{"formula": "InCo₂Se₄", "sg": "#111", "xc": "r2SCAN meta-GGA", "calculated band gap [eV]": 0.00}
{"formula": "FeNaP", "sg": "#129", "xc": "r²SCAN+rVV10", "volume [Å³ per atom]": 16.8}
{"formula": "Ir₂RbGe₂", "sg": "#139", "xc": "r2SCAN meta-GGA", "shear modulus [GPa]": 29, "Young's modulus [GPa]": 71}
{"formula": "RbPbF3", "sg": "Pna21", "xc": "r²SCAN+rVV10", "magnetic moment [μB per atom]": 0.00}
{"formula": "BeMnGe", "sg": "#194", "xc": "r²SCAN+rVV10", "largest atomic moment [μB]": 3.60, "magnetisation [T]": 0.00, "size of the spin polarisation at Fermi level [%]": 0.0, "lead of parallel spins over the best other order [meV per magnetic atom]": -151}
{"formula": "BiMgNa", "sg": "#129", "case": "start: r²SCAN", "xc": "GW (G0W0 from r²SCAN)", "calculated band gap [eV]": 1.13}
{"formula": "TlCsO₂", "sg": "#194", "xc": "r2SCAN meta-GGA", "formation energy [eV per atom]": -1.03}
{"formula": "CrMnLa₂O₆", "sg": "#14", "xc": "r2SCAN meta-GGA", "volume [Å³ per atom]": 11.9}
{"formula": "Fe₂Co₂Li₃O₈", "sg": "#12", "xc": "r2SCAN meta-GGA", "formation energy [eV per atom]": -1.70}
{"formula": "BeCo₂Si", "sg": "#4", "xc": "r2SCAN meta-GGA", "density [g/cm³]": 6.53, "cohesive energy [eV/atom]": 4.79, "states at Fermi level [per eV per atom]": 0.638}
{"formula": "Fe₂HfSi₂", "sg": "#57", "xc": "DFT (PBE)", "calculated band gap [eV]": 0.00}
{"formula": "Cl₄O₂F₆", "sg": "#2", "xc": "diffusion Monte Carlo on cohesion (with LDA's fixed nodes)", "cohesive energy by diffusion Monte Carlo [eV per atom]": 1.55}